amorphous InGaZnO4 with a low mass density of 5.53 g cm⁻³, O atom (bonded to 2 In, 1 Ga and 1 Zn; 3.61 Å from the defect) at an O vacancy (charge 0; the missing O was bonded to 2 In and 2 Zn; nearest metals In at 1.6 Å, In at 1.9 Å, Zn at 2.4 Å, Zn at 3.1 Å and Ga at 3.6 Å)
functional: LAK on r²SCAN geometries
remark: such values missed their lab check; a learned potential made the glass
C_Q (e²qQ/h) of ¹⁷O: 2.01 MHz